[r2SCAN+rVV10//rev-vdW-DF2] Rh(acac)(cod) adsorbed on Rh(111) precovered with 10.2 Si per nm², 1.57 nm² cell, acac: acetylacetonate, cod: 1,5-cyclooctadiene (remark: the same calculation in rev-vdW-DF2 missed its lab check on clean surfaces; a bond is so stretched that an adsorbate may be little more than its pieces; an adsorbed state may be short-lived; the slab's lower magnetic state isn't used; it binds differently on the clean surface): shift in adsorption energy vs. the clean surface (positive if weaker) = -0.91 eV
[PBEsol ΔSCF on r2SCAN+rVV10 geometries] clean Cu(111), Br atom (bonded to Al, and to 2 Cu of the surface) of intact adsorbed AlBr3, surface coverage 1.14 nm⁻² (remark: not checked against measurements): ΔBE(Br 3d5/2) vs. Br bonded to Al in AlBr3(g) (adsorbate-free surface work function Φ added) = -2.51 eV
[r2SCAN+rVV10] a 2-atom Co cluster on monolayer 1T-SnS2, lowest form found, including any reaction with the surface (remark: this method missed its lab check; it reacts with the surface, and a lower structure may well be missing; the reference is hcp Co, though this method puts fcc lower): ΔE per atom relative to bulk metal = 0.75 eV
[LAK on r2SCAN geometries] non-crystalline In–Ga–Zn oxide with [In]:[Ga]:[Zn] = 2:3:1, Ga atom (bonded to 4 O; 2.92 Å from the defect) at an O vacancy (charge 0; the missing O was bonded to 2 In and 1 Ga; nearest metals In at 2.2 Å, In at 2.3 Å, Ga at 2.9 Å, In at 3.0 Å and Zn at 3.4 Å) (remark: such values missed their lab check; a learned potential made the glass; it may ionize in a larger cell): nuclear quadrupole coupling constant C_Q of ⁷¹Ga = -21.4 MHz
[harmonic transition-state theory on rev-vdW-DF2] reaction NH2* + O* → NH* + OH* on Si-terminated C54-TiSi2(111) (remark: this method missed its lab check on barriers; the surface itself rearranges): log10 of the forward reaction rate per site in s⁻¹ at unit coverages and 200 °C = 4.9, log10 of the forward reaction rate per site in s⁻¹ at unit coverages and 300 °C = 6.2, log10 of the forward reaction rate per site in s⁻¹ at unit coverages and 400 °C = 7.2, 300 °C reverse rate constant per site at unit coverages, log10(k/s⁻¹) = 10.9
[HSE] monoclinic ordered Sc0.125Al0.875N (Cm, #8), point defect Si_N, ordered alloy, Wyckoff position 2a, coordinated by 4 Al at an average distance of 1.94 Å (remark: not checked against measurements): highest stable charge q = 5 e, minimum stable charge q_min = -1 e
[rev-vdW-DF2] SiH3SiH2* → SiH3* + SiH2* on Si-terminated PtSi(011) (lattice parameters b < a < c) (remark: not checked against measurements): energy of reaction with all species adsorbed separately = -0.44 eV
[transition-state theory on ωB97M-V//r2SCAN+rVV10] amorphous SiO2 with 4.1 OH per nm², reaction C11H19O2* + H* → Hthd at a full inhibitor layer of 2,2,6,6-tetramethyl-3,5-heptanedione (enol) (bound by Hthd + OH* → C11H19O2* + H2O; 1.4 per nm²), 1.45 nm² cell (remark: r2SCAN+rVV10 missed its lab check on layers' densities and losses; one patch of a glass that a learned potential made; the reference surface relaxed to a lower form; the slab has a lower form): Arrhenius E_a,fwd at 250 °C = 2.44 eV, log10 of the forward reaction rate constant in s⁻¹, T = 250 °C = -10.3, log10 of the reverse rate constant in s⁻¹ at 250 °C = 10.8, activation energy from the local Arrhenius slope for gaseous product desorption at 250 °C = 1.14 eV, lg(k_des/s⁻¹) for gaseous product desorption, T = 250 °C = 6.5
[GGA-PBEsol] wurtzite AlN with 16.7% Ca and 16.7% Zr on the cation sublattice, (0001) growth plane, +2% biaxial strain, disorder represented by a single quasi-random Al32Ca8Zr8N48 supercell (remark: not checked against measurements): open-circuit longitudinal sound velocity along the c axis = 7.64 km s⁻¹
[GGA-PBEsol] tetragonal LuB2C2 (P4/mbm, #127), r2SCAN lattice parameters and atomic positions: product of bulk resistivity and electron mean free path for current along a, with constant mean free path = 15.7 ×10⁻¹⁶ Ω m², (ρ₀λ)_c, constant mean free path = 13.7 ×10⁻¹⁶ Ω m², ρλ product (constant mean free path, from the direction-averaged conductivity) = 15.0 ×10⁻¹⁶ Ω m²
[r2SCAN-D4//ωB97X-D3(BJ)] gas-phase reaction e + CuO → Cu⁺ + O + 2e (remark: not checked against measurements): thermochemical threshold at 0 K = 11.43 eV
[PBE0-D3(BJ)] the gas-phase reaction Zr(NMe2)3(OtBu) → Zr(NMe2)3 + OtBu: Zr-O internuclear distance to the outgoing ligand in the undissociated reactant = 1.941 Å, total bond order to the leaving ligand (Wiberg-Mayer analysis) = 0.93, relaxed stretching force constant of the bond being broken = 342 N/m, sum of Bader atomic charges over the leaving ligand in the reactant = -0.67 e, vertical electronic dissociation energy (unrelaxed fragments) = 511 kJ/mol
[r²SCAN] monoclinic Al7BN8 (Cm, #8), point defect As_i, ordered alloy (remark: the spin is unsure; a lower state may be missing): number of unpaired electrons per defect of charge +3 = 0.0, number of unpaired electrons per defect of charge +2 = 1, number of unpaired electrons per defect of charge +1 = 0.0, number of unpaired electrons per defect of charge 0 = 1, number of unpaired electrons per defect of charge -1 = 0.0, number of unpaired electrons per defect of charge -2 = 1
[r2SCAN on HSE06 geometries] diamond (carbon), H_i–N_C, charge +1, spin 1/2, about C3v symmetry, nucleus: C with 4 C at 1.51 to 1.55 Å, 4.3 Å from the atom with the most spin, mean of 3 alike: spin density integrated over the atom's Voronoi cell = 0.005 electrons
[transition-state theory on r2SCAN+rVV10] clean Mo(110), CF3C2H4SH adsorbed, 1.12 nm² periodic slab, gas held at 10 Pa: lg θ_eq for molecular adsorption at 250 °C, with no reactions considered = 0.0
[r2SCAN+rVV10] rutile TiO2 with 1 Pb for Ti and 2 F for O in 8 formula units, lowest arrangement found, stress-free, space group Imm2 (remark: not checked against measurements): proportion of the valence band edge derived from oxygen states = 0.52, proportion of the valence band edge derived from lead states = 0.31, proportion of the valence band edge derived from titanium states = 0.16, Ti contribution to the conduction band minimum = 0.94, O contribution to the conduction band minimum = 0.05
[RPA] Ru(0001) under a methylated silica monolayer that faces it with 2 metal-bound oxygens and 2 hydroxyl groups per Si8O12 cell, a model of a low-k dielectric (remark: not checked against measurements; an idealized interface; sensitive to the k-points): energy gained as the hydroxylated monolayer bonds to the metal and releases H2 (positive if favorable) = 0.338 J/m²
[ωB97M-V/SMD//B3LYP-D4 with no outer waters] aqueous [In(C3H7NO2)(OH)(H2O)4]²⁺, octahedral, singlet, ligand bound by 1 carboxyl O, protonated at amine N; ligand, in any protonation state: β-alaninate: ε_HOMO = -10.616 eV, lowest unoccupied molecular orbital (LUMO) energy (state may be diffuse) = 0.047 eV, ΔE_solv (continuum model) = -888.3 kJ/mol, dipole moment relative to the centre of mass = 12.13 D
[r²SCAN] Cl at the Ir/SiO2 coincidence phase boundary, (111) plane of Ir against the O-terminated (0001) plane of α-quartz SiO2, areal solute density 1/0.83 nm⁻², commensurate 13:4 surface cells, θ = 13.9°, ε(SiO2) = -0.4%, -0.4% (remark: not checked against measurements; an idealized interface, with no sites tried inside the SiO2; the partner has distorted; the fracture surfaces are metastable; the bare oxygen-rich face may have a lower form): surface segregation energy, substitutional solute in bulk Ir to the Ir fracture surface, negative if bound = -6.34 eV
[RPBE//rev-vdW-DF2] the reaction CCHCHCHCHO* + O* → CCHCHCHCO* + OH* on Ni(111) (remark: not checked against measurements): energy of reaction with all species adsorbed separately = -0.12 eV
[r²SCAN] Σ33 (714)[11-2] symmetric tilt grain boundary in bcc W: nearest-neighbor W-W distance (shortest) = 2.46 Å
[PBEsol + Boltzmann transport with a constant mean free path] skutterudite-type nickel triphosphide, r2SCAN lattice parameters and atomic positions (remark: the same calculation in r2SCAN missed its lab check): ordinary R_H at 295 K (low-field limit, negative if electron-like) = 1.03 ×10⁻¹⁰ m³/C
[DD-PBE0 on HSE06 geometries] rutile SnO2 (P42/mnm), N on O's site, charge +1, spin 1, about Cs symmetry, nucleus: Sn with 6 O at 2.06 to 2.08 Å, 3.6 Å from the atom with the most spin (remark: this charge is never the stable one): spin density integrated over the atom's Voronoi cell = -0.002 electrons
[r2SCAN+rVV10] single Zr atom on freestanding 1T-SnS2 monolayer with one S vacancy in the top S layer (remark: this method missed its lab check; may not be converged; the highest hop lies on one face, not in the crossing): E_TS − E_free atom for penetration through the sheet = -5.91 eV, transition-state energy for passing through the sheet, relative to bulk Zr = 0.04 eV, transition-state energy for passing through the sheet, relative to an adatom on the pristine sheet = 0.21 eV
[r2SCAN+rVV10 on rev-vdW-DF2 geometries] clean Cu2O(111) surface, ordered monolayer of the sulfonic acid C10H5F17O3S (R-SO3H → RSO3* + H*, R = 1H,1H,2H,2H-perfluorodecyl, H* on a surface anion), packing density 1.61 molecules/nm², 1 per supercell (remark: not checked against measurements; a non-stoichiometric surface may be more stable; includes a rearrangement of the surface): average reaction energy per adsorbate (uncoated surface and gas as reference, negative = favourable) = -2.96 eV
[r2SCAN ΔSCF on r2SCAN+rVV10 geometries] Si(100)-(2×1), with one OH and one H on each dimer, and every OH on the same side of the row, N atom (in C2H6N; bonded to 2 C, and to Si of the surface) of reacted Sn(NMe2)4 (split into C6H19N3Sn (with H from the slab, on Si) and C2H6N (on Si)), coverage 0.85 per nm² (remark: its lab check passed, but had no case like this; other products may be lower): E_B(N 1s) (adsorbate-free surface E_vac = 0, calibrated to one experimental line) = 402.96 eV
[harmonic transition-state theory on optB88-vdW//rev-vdW-DF2] the reaction SiClCH2CHCH2* → CH2CHCH2* + SiCl* on Si-terminated NiSi2(111) (remark: the same calculation in rev-vdW-DF2 missed its lab check on barriers): log10 of the rate constant of the forward reaction in s⁻¹ at 200 °C = 7.1, log10 of the rate constant of the forward reaction in s⁻¹ at 300 °C = 8.4, log10 of the rate constant of the forward reaction in s⁻¹ at 400 °C = 9.3, 300 °C reverse rate constant per site at unit coverages, log10(k/s⁻¹) = 11.6
[ωB97M-V//r2SCAN+rVV10] H2O adsorbed on bare tetragonal SrTiO3(001), TiO2-ended, coverage 0.83 per nm², intact (remark: the real surface's reconstruction is left out): E_ads (negative for stable adsorption) = -1.02 eV
[LAK ΔSCF on r2SCAN geometries] a-InGaZnO4 at a low density of 5.53 g/cm³, Zn atom (neighbours O at 1.95, 1.96, 1.98 and 2.09 Å; nearest metal Zn at 2.89 Å; 2.54 Å from the defect) at interstitial H (charge +1; as a hydroxyl; nearest metals Zn at 2.5 Å, In at 2.6 Å, Zn at 2.6 Å, Ga at 2.7 Å and Zn at 2.9 Å) (remark: not checked against measurements; a learned potential made the glass; the structure isn't a minimum in HSE06; includes a lasting rearrangement of the glass; without the cell's charged background, about 0.2 eV higher per unit of positive charge): ΔBE(Zn 2p) relative to the Zn mean in the defect-free film = 0.54 eV
[ωB97M-V//ωB97X-D3(BJ)] gas-phase dissociation AlBr3(py) → AlBr2(py) + Br, py: pyridine (remark: not checked against measurements): 0 K bond dissociation energy = 4.61 eV
[RPBE//r2SCAN+rVV10] amorphous Al2O3 with 7.2 F per nm², reaction Al* + 3 F* + 3 C2H6(g) → Al vacancy + Al(C2H5)3(g) + 3 HF(g) at a top Al atom (originally bonded to 2 O and 2 F), 1.11 nm² cell (remark: r2SCAN+rVV10 missed its lab check on which materials etch; one patch of a glass that a learned potential made; the surface is metastable, as it has a lower form): overall ΔE per removed atom = 7.75 eV
[rev-vdW-DF2//r2SCAN+rVV10] Al(110) + 6.7 F/nm² (adsorbed on the bare surface), removal of one surface atom as AlF(g), periodic surface cell, 0.90 nm² in area (remark: not checked against measurements; a rebuilt layer, which a real surface needn't reach; an upper bound): removal energy at the easiest site found, with any ligands taken from the surface = 2.04 eV